When the aqueous oxidation of the Ge-Si bond of Ge(OH)2F-SiH3 (a cluster model of SiGe) by peracetic acid (3 further explicit waters, etchant at 1 mol/L, multistep oxidation) is calculated with ωB97M-V/SMD//B3LYP-D4 (remark: this method missed its lab check; a lower path may exist; ωB97M-V's barriers for Ge and SiGe are far above those from measured etch rates), the gas-phase electronic contribution to the activation free energy at 25 °C is -20.4 kJ mol⁻¹, the continuum solvation contribution to the Gibbs energy of activation at 25 °C is 34.1 kJ mol⁻¹, the zero-point component ΔE_ZPE of the Gibbs activation energy at 25 °C is 4.9 kJ mol⁻¹, the thermal enthalpy contribution to ΔG‡ at 25 °C is -2.9 kJ mol⁻¹ and the −TΔ‡S (25 °C) is 59.6 kJ mol⁻¹.
When the aqueous SiH2F-H + H2O reaction (Si-H cleavage) (in neat water with 3 additional explicit waters, associative route) is calculated with ωB97M-V/SMD//B3LYP-D4 (remark: this method missed its lab check), the gas-phase electronic contribution to the activation free energy at 25 °C is 63.2 kJ mol⁻¹, the continuum solvation contribution to the Gibbs energy of activation at 25 °C is -20.9 kJ mol⁻¹, the zero-point component ΔE_ZPE of the Gibbs activation energy at 25 °C is -3.4 kJ mol⁻¹, the thermal enthalpy contribution to ΔG‡ at 25 °C is -1.2 kJ mol⁻¹ and the −TΔ‡S (25 °C) is 35.9 kJ mol⁻¹.
We ran ωB97M-V/SMD//B3LYP-D4 on the rupture of the Si–O bond of SiF3-OSi(NH2)3 (a model cluster for silicon oxynitride) by a water molecule with the aid of H3PO4 in aqueous solution (extra explicit waters: 3, etchant: 1 M, mechanism: associative) (remark: this method missed its lab check) and found that its gas-phase electronic contribution to the activation free energy at 25 °C is 23.2 kJ mol⁻¹, its continuum solvation contribution to the Gibbs energy of activation at 25 °C is 20.6 kJ mol⁻¹, its zero-point component ΔE_ZPE of the Gibbs activation energy at 25 °C is -10.9 kJ mol⁻¹, its thermal enthalpy contribution to ΔG‡ at 25 °C is -1.4 kJ mol⁻¹ and its −TΔ‡S (25 °C) is 2.2 kJ mol⁻¹.
When the aqueous cleavage of the Hf-O bond of Hf(OH)3-OTi(OH)3 (a cluster model of doped or mixed HfO2) by HCl (3 extra explicit H2O, [preassociated etchant] = 1 M, via initial coordination of the entering group to the metal) is calculated with ωB97M-V/SMD//B3LYP-D4 (remark: this method missed its lab check; the metal has fewer neighbors than in many solids, so may react far more easily than its film; the metal may hold too few waters; ωB97M-V's barriers on metals are below measured ones; forms with a further bridge, which can be much lower, were left out), the gas-phase electronic contribution to the activation free energy at 25 °C is 33.5 kJ mol⁻¹, the continuum solvation contribution to the Gibbs energy of activation at 25 °C is 41.6 kJ mol⁻¹, the zero-point component ΔE_ZPE of the Gibbs activation energy at 25 °C is 1.1 kJ mol⁻¹, the thermal enthalpy contribution to ΔG‡ at 25 °C is -3.8 kJ mol⁻¹ and the −TΔ‡S (25 °C) is 7.6 kJ mol⁻¹.
We ran ωB97M-V/SMD//B3LYP-D4 on the oxidative attack of H2O2 on the Ga–As bond of the Ga(OH)2(H2O)–AsH2 cluster model of GaAs in water (additional explicit waters: none, etchant: 1 mol/L, oxidation mechanism: stepwise) (remark: this method missed its lab check; B3LYP-D4 and ωB97M-V disagree, so the saddle may be misplaced; probably too high, as this functional overestimates saddles with a long O-O bond; the metal has fewer neighbors than in many solids, so may react far more easily than its film; the metal may hold too few waters; ωB97M-V's barriers on metals are below measured ones) and found that its gas-phase electronic contribution to the activation free energy at 25 °C is 24.6 kJ mol⁻¹, its continuum solvation contribution to the Gibbs energy of activation at 25 °C is 51.2 kJ mol⁻¹, its zero-point component ΔE_ZPE of the Gibbs activation energy at 25 °C is 3.6 kJ mol⁻¹, its thermal enthalpy contribution to ΔG‡ at 25 °C is -3.6 kJ mol⁻¹ and its −TΔ‡S (25 °C) is 49.9 kJ mol⁻¹.
We ran ωB97M-V/SMD//B3LYP-D4 on the F⁻-promoted hydrolytic rupture of the silicon–silicon bond in a Si(SiH3)(OH)2-SiH3 cluster representing silicon in aqueous medium (extra explicit waters: 3, etchant: 1 M, mechanism: associative) (remark: this method missed its lab check) and found that its gas-phase electronic contribution to the activation free energy at 25 °C is -14.4 kJ mol⁻¹, its continuum solvation contribution to the Gibbs energy of activation at 25 °C is 24.0 kJ mol⁻¹, its zero-point component ΔE_ZPE of the Gibbs activation energy at 25 °C is 3.6 kJ mol⁻¹, its thermal enthalpy contribution to ΔG‡ at 25 °C is -2.4 kJ mol⁻¹ and its −TΔ‡S (25 °C) is 59.7 kJ mol⁻¹.
When the aqueous cleavage of the Si-Si bond of SiH2(OH)-SiH2PH2 (a cluster model of phosphorus-doped silicon) by water (in neat water with 3 additional explicit waters, direct route without adduct formation) is calculated with ωB97M-V/SMD//B3LYP-D4 (remark: this method missed its lab check), the gas-phase electronic contribution to the activation free energy at 25 °C is 121.7 kJ mol⁻¹, the continuum solvation contribution to the Gibbs energy of activation at 25 °C is -67.3 kJ mol⁻¹, the zero-point component ΔE_ZPE of the Gibbs activation energy at 25 °C is 4.4 kJ mol⁻¹, the thermal enthalpy contribution to ΔG‡ at 25 °C is -1.0 kJ mol⁻¹ and the −TΔ‡S (25 °C) is 43.4 kJ mol⁻¹.
When the attack of HF(aq) that breaks the Si–N bond of Si(NH2)2F-NHSiH3 (a cluster representing silicon nitride) (extra explicit waters: 2, etchant: 1 M, mechanism: associative) is calculated with ωB97M-V/SMD//B3LYP-D4 (remark: this method missed its lab check; probably overstates the barrier, as another protonated group would leave first; ωB97M-V's Si-N barriers are far below those from measured etch rates), the gas-phase electronic contribution to the activation free energy at 25 °C is 56.5 kJ mol⁻¹, the continuum solvation contribution to the Gibbs energy of activation at 25 °C is 7.1 kJ mol⁻¹, the zero-point component ΔE_ZPE of the Gibbs activation energy at 25 °C is -8.4 kJ mol⁻¹, the thermal enthalpy contribution to ΔG‡ at 25 °C is -4.2 kJ mol⁻¹ and the −TΔ‡S (25 °C) is 9.1 kJ mol⁻¹.
We ran ωB97M-V/SMD//B3LYP-D4 on the aqueous cleavage of the Sc-O bond of Sc(OH)2(H2O)-OSc(OH)2(H2O) (a cluster model of Sc2O3) by H3PO4 (3 further explicit waters, etchant at 1 mol/L, a path on which the metal first binds the new group) (remark: this method missed its lab check; the metal has fewer neighbors than in many solids, so may react far more easily than its film; the metal may hold too few waters; ωB97M-V's barriers on metals are below measured ones; forms with a further bridge, which can be much lower, were left out) and found that its gas-phase electronic contribution to the activation free energy at 25 °C is 25.3 kJ mol⁻¹, its continuum solvation contribution to the Gibbs energy of activation at 25 °C is 25.5 kJ mol⁻¹, its zero-point component ΔE_ZPE of the Gibbs activation energy at 25 °C is 2.8 kJ mol⁻¹, its thermal enthalpy contribution to ΔG‡ at 25 °C is -3.8 kJ mol⁻¹ and its −TΔ‡S (25 °C) is 7.5 kJ mol⁻¹.
We ran ωB97M-V/SMD//B3LYP-D4 on the aqueous cleavage of the Si-N bond of Si(NH2)3-NHSiH3 (a cluster model of silicon nitride) by H3PO4 (3 further explicit waters, etchant at 1 mol/L, associative path) (remark: this method missed its lab check; probably overstates the barrier, as another protonated group would leave first; ωB97M-V's Si-N barriers are far below those from measured etch rates) and found that its gas-phase electronic contribution to the activation free energy at 25 °C is 185.3 kJ mol⁻¹, its continuum solvation contribution to the Gibbs energy of activation at 25 °C is -121.9 kJ mol⁻¹, its zero-point component ΔE_ZPE of the Gibbs activation energy at 25 °C is -9.3 kJ mol⁻¹, its thermal enthalpy contribution to ΔG‡ at 25 °C is -2.9 kJ mol⁻¹ and its −TΔ‡S (25 °C) is 5.7 kJ mol⁻¹.
We ran ωB97M-V/SMD//B3LYP-D4 on the cleavage of the Ga–As bond by H2SO4 in water for the Ga(OH)2(H2O)-AsH2 cluster model of GaAs (3 extra explicit H2O, [preassociated etchant] = 1 M, via initial coordination of the entering group to the metal) (remark: this method missed its lab check; the metal has fewer neighbors than in many solids, so may react far more easily than its film; the metal may hold too few waters; ωB97M-V's barriers on metals are below measured ones) and found that its gas-phase electronic contribution to the activation free energy at 25 °C is 119.5 kJ mol⁻¹, its continuum solvation contribution to the Gibbs energy of activation at 25 °C is -38.6 kJ mol⁻¹, its zero-point component ΔE_ZPE of the Gibbs activation energy at 25 °C is -14.0 kJ mol⁻¹, its thermal enthalpy contribution to ΔG‡ at 25 °C is -2.5 kJ mol⁻¹ and its −TΔ‡S (25 °C) is 6.8 kJ mol⁻¹.
When the aqueous cleavage of the Ge-O bond of Ge(OH)2F-OSiH3 (a cluster model of SiGe's oxide) by H3PO4 (3 further explicit waters, etchant at 1 mol/L, associative path) is calculated with ωB97M-V/SMD//B3LYP-D4 (remark: this method missed its lab check), the gas-phase electronic contribution to the activation free energy at 25 °C is -114.2 kJ mol⁻¹, the continuum solvation contribution to the Gibbs energy of activation at 25 °C is 88.3 kJ mol⁻¹, the zero-point component ΔE_ZPE of the Gibbs activation energy at 25 °C is 12.1 kJ mol⁻¹, the thermal enthalpy contribution to ΔG‡ at 25 °C is -6.2 kJ mol⁻¹ and the −TΔ‡S (25 °C) is 69.5 kJ mol⁻¹.
When the aqueous cleavage of the Si-C bond of Si(CH2SiH3)2F-CH2SiH3 (a cluster model of SiC or SiCO) by acid hydrolysis with H3O⁺ (3 further explicit waters, etchant at 1 mol/L, direct path with no adduct) is calculated with ωB97M-V/SMD//B3LYP-D4 (remark: this method missed its lab check; probably too high, as the hydronium must stay beside the bond), the gas-phase electronic contribution to the activation free energy at 25 °C is 76.8 kJ mol⁻¹, the continuum solvation contribution to the Gibbs energy of activation at 25 °C is 36.3 kJ mol⁻¹, the zero-point component ΔE_ZPE of the Gibbs activation energy at 25 °C is 0.7 kJ mol⁻¹, the thermal enthalpy contribution to ΔG‡ at 25 °C is -1.8 kJ mol⁻¹ and the −TΔ‡S (25 °C) is 58.9 kJ mol⁻¹.
When the aqueous cleavage of the Si-C bond of SiF3-CH3 (a cluster model of a low-k organosilicate) by water (1 further explicit water, in pure water, associative path) is calculated with ωB97M-V/SMD//B3LYP-D4 (remark: this method missed its lab check; a lower path may exist), the gas-phase electronic contribution to the activation free energy at 25 °C is 160.5 kJ mol⁻¹, the continuum solvation contribution to the Gibbs energy of activation at 25 °C is -25.6 kJ mol⁻¹, the zero-point component ΔE_ZPE of the Gibbs activation energy at 25 °C is 2.7 kJ mol⁻¹, the thermal enthalpy contribution to ΔG‡ at 25 °C is -5.9 kJ mol⁻¹ and the −TΔ‡S (25 °C) is 49.3 kJ mol⁻¹.
We ran ωB97M-V/SMD//B3LYP-D4 on aqueous-phase Si–C scission by OH⁻ in the Si(OH)3-CH2CH2SiH3 cluster model of SiC or SiCO (extra explicit waters: 3, etchant: 1 M, mechanism: associative) (remark: this method missed its lab check) and found that its gas-phase electronic contribution to the activation free energy at 25 °C is 95.7 kJ mol⁻¹, its continuum solvation contribution to the Gibbs energy of activation at 25 °C is 40.2 kJ mol⁻¹, its zero-point component ΔE_ZPE of the Gibbs activation energy at 25 °C is 0.5 kJ mol⁻¹, its thermal enthalpy contribution to ΔG‡ at 25 °C is -5.8 kJ mol⁻¹ and its −TΔ‡S (25 °C) is 13.7 kJ mol⁻¹.
When the aqueous cleavage of the Si-N bond of Si(OH)3-NH2 (a cluster model of silicon nitride) by water (helped by acetic acid) (extra explicit waters: 3, etchant: 1 M, mechanism: associative) is calculated with ωB97M-V/SMD//B3LYP-D4 (remark: this method missed its lab check; ωB97M-V's Si-N barriers are far below those from measured etch rates), the gas-phase electronic contribution to the activation free energy at 25 °C is -19.0 kJ mol⁻¹, the continuum solvation contribution to the Gibbs energy of activation at 25 °C is -30.5 kJ mol⁻¹, the zero-point component ΔE_ZPE of the Gibbs activation energy at 25 °C is 15.0 kJ mol⁻¹, the thermal enthalpy contribution to ΔG‡ at 25 °C is -2.5 kJ mol⁻¹ and the −TΔ‡S (25 °C) is 54.6 kJ mol⁻¹.
We ran ωB97M-V/SMD//B3LYP-D4 on the aqueous cleavage of the Si-H bond of SiH(SiH3)2-H (a cluster model of silicon) by HO2⁻ (keeping its O-O bond) (3 further explicit waters, etchant at 1 mol/L, associative path) (remark: this method missed its lab check) and found that its gas-phase electronic contribution to the activation free energy at 25 °C is -42.1 kJ mol⁻¹, its continuum solvation contribution to the Gibbs energy of activation at 25 °C is 70.8 kJ mol⁻¹, its zero-point component ΔE_ZPE of the Gibbs activation energy at 25 °C is -2.9 kJ mol⁻¹, its thermal enthalpy contribution to ΔG‡ at 25 °C is -0.5 kJ mol⁻¹ and its −TΔ‡S (25 °C) is 50.4 kJ mol⁻¹.
When the NH3-assisted Ga-O hydrolysis step in aqueous etching of Ga2O3 (modeled by the Ga(OH)2(H2O)-OGa(OH)2(H2O) cluster) (hydrolytic pathway, 1 M etchant, 3 added explicit waters) is calculated with ωB97M-V/SMD//B3LYP-D4 (remark: this method missed its lab check; the metal has fewer neighbors than in many solids, so may react far more easily than its film; the metal may hold too few waters; ωB97M-V's barriers on metals are below measured ones; forms with a further bridge, which can be much lower, were left out), the gas-phase electronic contribution to the activation free energy at 25 °C is 31.1 kJ mol⁻¹, the continuum solvation contribution to the Gibbs energy of activation at 25 °C is -1.7 kJ mol⁻¹, the zero-point component ΔE_ZPE of the Gibbs activation energy at 25 °C is -0.7 kJ mol⁻¹, the thermal enthalpy contribution to ΔG‡ at 25 °C is -3.3 kJ mol⁻¹ and the −TΔ‡S (25 °C) is 6.4 kJ mol⁻¹.
We ran ωB97M-V/SMD//B3LYP-D4 on aqueous-phase HF attack on a Ge(GeH3)2(OH)–H cluster representing germanium with cleavage of the Ge–H bond (1 M etchant, +3 explicit H2O, direct reaction, no adduct formed) (remark: this method missed its lab check; ωB97M-V's barriers for Ge and SiGe are far above those from measured etch rates) and found that its gas-phase electronic contribution to the activation free energy at 25 °C is 68.6 kJ mol⁻¹, its continuum solvation contribution to the Gibbs energy of activation at 25 °C is 8.2 kJ mol⁻¹, its zero-point component ΔE_ZPE of the Gibbs activation energy at 25 °C is -3.1 kJ mol⁻¹, its thermal enthalpy contribution to ΔG‡ at 25 °C is -0.5 kJ mol⁻¹ and its −TΔ‡S (25 °C) is 52.8 kJ mol⁻¹.
When the aqueous cleavage of the Si-Si bond of Si(SiH3)(OH)2-SiH3 (a cluster model of silicon) by water (3 further explicit waters, in pure water, direct path with no adduct) is calculated with ωB97M-V/SMD//B3LYP-D4 (remark: this method missed its lab check), the gas-phase electronic contribution to the activation free energy at 25 °C is 60.7 kJ mol⁻¹, the continuum solvation contribution to the Gibbs energy of activation at 25 °C is -25.8 kJ mol⁻¹, the zero-point component ΔE_ZPE of the Gibbs activation energy at 25 °C is 6.6 kJ mol⁻¹, the thermal enthalpy contribution to ΔG‡ at 25 °C is -3.6 kJ mol⁻¹ and the −TΔ‡S (25 °C) is 49.0 kJ mol⁻¹.
We ran ωB97M-V/SMD//B3LYP-D4 on the aqueous cleavage of the Ge-H bond of GeH(GeH3)F-H (a cluster model of germanium) by OH⁻ (3 further explicit waters, etchant at 1 mol/L, associative path) (remark: this method missed its lab check; rough, as its top isn't a saddle; ωB97M-V's barriers for Ge and SiGe are far above those from measured etch rates) and found that its gas-phase electronic contribution to the activation free energy at 25 °C is 107.9 kJ mol⁻¹, its continuum solvation contribution to the Gibbs energy of activation at 25 °C is 2.2 kJ mol⁻¹, its zero-point component ΔE_ZPE of the Gibbs activation energy at 25 °C is -13.3 kJ mol⁻¹, its thermal enthalpy contribution to ΔG‡ at 25 °C is -2.1 kJ mol⁻¹ and its −TΔ‡S (25 °C) is 2.7 kJ mol⁻¹.
When the aqueous cleavage of the Ge-Si bond of GeH2-Si on an edge of a ten-atom cage cut from silicon and capped with H, as on a (100) face, with Si elsewhere (a cluster model of SiGe) by HF (1 M etchant, +3 explicit H2O, direct reaction, no adduct formed) is calculated with ωB97M-V/SMD//B3LYP-D4 (remark: this method missed its lab check; ωB97M-V's barriers for Ge and SiGe are far above those from measured etch rates), the gas-phase electronic contribution to the activation free energy at 25 °C is 141.5 kJ mol⁻¹, the continuum solvation contribution to the Gibbs energy of activation at 25 °C is -14.0 kJ mol⁻¹, the zero-point component ΔE_ZPE of the Gibbs activation energy at 25 °C is -4.0 kJ mol⁻¹, the thermal enthalpy contribution to ΔG‡ at 25 °C is 1.2 kJ mol⁻¹ and the −TΔ‡S (25 °C) is 51.2 kJ mol⁻¹.
When the aqueous cleavage of the Si-O bond of SiF-O at a corner of the cube Si8O12, whose other corners bear H (a cluster model of SiO2) by water (in neat water with 3 additional explicit waters, associative route) is calculated with ωB97M-V/SMD//B3LYP-D4 (remark: this method missed its lab check), the gas-phase electronic contribution to the activation free energy at 25 °C is 24.4 kJ mol⁻¹, the continuum solvation contribution to the Gibbs energy of activation at 25 °C is -7.4 kJ mol⁻¹, the zero-point component ΔE_ZPE of the Gibbs activation energy at 25 °C is -1.8 kJ mol⁻¹, the thermal enthalpy contribution to ΔG‡ at 25 °C is -1.3 kJ mol⁻¹ and the −TΔ‡S (25 °C) is 49.4 kJ mol⁻¹.
We ran ωB97M-V/SMD//B3LYP-D4 on cleavage of the Si–O bond in Si(CH3)3-OH, a molecular model of low-k organosilicate glass, by the F⁻ ion in water (extra explicit waters: 3, etchant: 1 M, mechanism: associative) (remark: this method missed its lab check) and found that its gas-phase electronic contribution to the activation free energy at 25 °C is -20.9 kJ mol⁻¹, its continuum solvation contribution to the Gibbs energy of activation at 25 °C is 58.8 kJ mol⁻¹, its zero-point component ΔE_ZPE of the Gibbs activation energy at 25 °C is 3.2 kJ mol⁻¹, its thermal enthalpy contribution to ΔG‡ at 25 °C is -2.1 kJ mol⁻¹ and its −TΔ‡S (25 °C) is 57.4 kJ mol⁻¹.